crystal	space group	case	expt.	theory	remark	E_surf [J m⁻²]
K6Cl5Br(1 1 0) surface	P2/m, no. 10	thickness t = 3.9 Å	-	MACE-MPA-0 (machine-learned potential)	-	0.3
stannous sulfide (SnS)	Pnma, no. 62	(0 1 0) surface plane, thickness t = 4.0 Å	-	DFT-r2SCAN	doubtful: it includes the strain energy of another functional's geometry	0.3
In	P63/mmc	(10-10) surface, 14.5 Å film	In (I4/mmm): mean surface energy = 0.63 J/m² (generally measured just below the melting point)	DFT-PBE	doubtful: it includes the strain energy of another functional's geometry	0.3
magnesium monosulfide (MgS)	P63mc, no. 186	(10-10) surface plane, thickness t = 10.5 Å	-	DFT-PBE	-	0.9
PtIrGe2(1 0 0) surface	Pmn21, no. 31	thickness t = 7.4 Å	-	SevenNet-0 (machine-learned potential)	-	1.0
Fe2PtNi	Pmmm	(110) surface, 8.6 Å film	-	DFT-PBE	-	1.9
ordered GeS0.5Te0.5(0 1 0) surface	Cm, no. 8	thickness t = 10.0 Å	-	DFT-PBEsol	-	0.4
Al2GaAs3(11-20) surface	P3m1, no. 156	thickness t = 6.0 Å	-	DFT-PBE	doubtful: it includes the strain energy of another functional's geometry	0.7
In6SbAs2P3(10-10) surface	P31m, no. 157	thickness t = 19.5 Å	-	PET-MAD-S 1.6 (machine-learned potential)	-	0.5
fcc nickel(1 1 1) surface	-	thickness t = 22.3 Å	Ni (Fm-3m): mean surface energy = 1.9 J/m²	EAM (force field)	-	1.4
CdHgTe2	P3m1	(11-20) surface, 11.5 Å film	-	DFT-r2SCAN	-	0.2
CdCoIrSi(1 1 0) surface	P4mm, no. 99	thickness t = 8.0 Å	-	PET-OMat-S (machine-learned potential)	-	1.4
antifluorite K2Se	Fm-3m	(111) surface, 4.3 Å film	-	PBE+D3	doubtful: it includes the strain energy of another functional's geometry	0.2
ordered HgSe0.5Te0.5(1 1 0) surface	Pmc21, no. 26	thickness t = 7.7 Å	-	DFT-PBE	doubtful: it includes the strain energy of another functional's geometry	0.1
ordered Ga0.5Al0.5N(11-20) surface	R-3m, no. 166	thickness t = 8.8 Å	-	PBE+D3(BJ)	doubtful: it includes the strain energy of another functional's geometry	3.0
lithium nitride hydride (Li4NH)	I41/a, no. 88	(1 1 0) surface plane, thickness t = 6.8 Å	-	LAK	doubtful: it includes the strain energy of another functional's geometry	0.8